Computed values

## monoclinic Rb3La2SmS6 in #12
r2SCAN+rVV10 results
conduction-band density-of-states effective mass: 1.5 m0
effective density of states in the conduction band at 300 K: 4.4e+19 per cm³
energy offset of the second conduction band from the first: 0.31 eV
effective mass of holes: 1.3 m0
mdh*: 2.4 m0
VB effective density of states at 300 K: 9.4e+19 per cm³

## hexagonal Y3Pd5Ag in #193
r2SCAN meta-GGA results
ħω_p (intraband, unscreened): 4.46 eV
minimum unscreened ħω_p over polarizations: 4.25 eV
position of the lowest plasmon resonance: 9.65 eV
plasmonic quality factor −ε1/ε2 at 633 nm: 0.09
absorptance averaged over the solar spectrum in the opaque limit: 40 %
VLT (10 nm film): 43 %

## tetragonal Ag2Zn9Al in #123
r2SCAN meta-GGA results
formation energy per atom: 0.0 eV per atom

## orthorhombic ordered La2In0.75Ga0.25 in #36
r2SCAN meta-GGA results
indium 5p occupation number per atom: 2.1
EF-referenced center of mass of the occupied In 5p partial DOS: -1.36 eV
gallium 4s occupation number per atom: 1.2
EF-referenced center of mass of the occupied Ga 4s partial DOS: -5.90 eV
gallium 4p occupation number per atom: 2.1
EF-referenced center of mass of the occupied Ga 4p partial DOS: -1.45 eV

## triclinic NiRh3Ir in #2
r2SCAN meta-GGA results
density of states at the Fermi level with spin-orbit coupling: 1.23 per eV per atom
cohesion energy calculated with SO coupling: 5.33 eV per atom

## monoclinic Cu2Ge3O8 in #12
r2SCAN+U results
energy above the convex hull: 61 meV atom⁻¹
density ρ: 5.87 g/cm3

## triclinic C11H16BrClNOPt in #2
r2SCAN+rVV10 results
formation energy per atom: -0.2 eV per atom

## orthorhombic ScCu5Al7 in #44
r2SCAN meta-GGA results
closest Cu–Al contact distance: 2.47 Å
shortest Cu–Cu bond length: 2.50 Å
closest Sc–Al contact distance: 2.93 Å